Computed values

Q: What does PBEsol give for Ge<sub>2</sub>N<sub>4</sub>Sn [R3m]?
A: The volume per atom is 11.1 Å³/atom.

Task: estimate the PBEsol result for TaMoN<sub>2</sub> (tantalum molybdenum nitride) [Imm2].
Answer: volume per atom 10.2 Å³/atom